Computed values

compound & symmetry & case & functional & remark & result \\
\hline
monoclinic Ta₂YLaO₈ & P2, no. 3 & - & DFT-r2SCAN & - & median energy of optical excitations 9.118 eV \\
hexagonal ordered Cd₀.₅Zn₀.₅S₀.₅Se₀.₅ & P6₃mc, no. 186 & - & DFT-PBEsol & - & median energy of optical excitations 5.278 eV \\
tetragonal ordered Hf₀.₂₅Zr₀.₇₅O₂ & I-42m, no. 121 & +0.75% (100) biaxial strain & DFT-PBEsol & - & median energy of optical excitations 8.106 eV; strain energy 1.367 meV per atom; half-trace of the in-plane stress tensor (compression negative) 3.029 GPa \\
LaMoN3 & Ama2 & - & DFT-r2SCAN & - & median energy of optical excitations 5.116 eV \\
RhBiSe & P213 & - & HSE06+BSE & - & median energy of optical excitations 2.229 eV \\
tetragonal GeZrO₃ & P4mm, no. 99 & - & DFT-r2SCAN & - & median energy of optical excitations 6.706 eV \\
trigonal Al₂In₄NAs₅ & P3m1, no. 156 & at 4.5 GPa & TASK & doubtful: so small a gap may close between the k-points & median energy of optical excitations 5.111 eV \\
c-BN & - & shear strain of +3.6% between the [110] and [001] directions & revTPSS & - & median energy of optical excitations 12.37 eV; strain energy 10.76 meV per atom; shear stress τ 16.14 GPa \\